Simulation summary

Within HSE06, Rb2TeO4 (rubidium tellurate) (Ama2, #40) is found to have a calculated band gap of 4.69 eV.
Ba2AlIrO6 (Fm-3m) was studied in r2SCAN, where its sizes of spin moments (with spin-orbit coupling, Ir) equals 0.62 μB and its net spin moment (with spin-orbit coupling) equals 1.60 μB per formula unit.
Within r2SCAN, AgCrIrO6 (P-31c) is found to have a largest spin moment within a sphere of 1.55 μB.
Within HSE06, Na4IrSbO6 (C2, #5) is found to have a calculated least direct gap of 3.04 eV, a calculated band gap with spin-orbit coupling of 2.56 eV and a calculated least direct gap with spin-orbit coupling of 2.79 eV.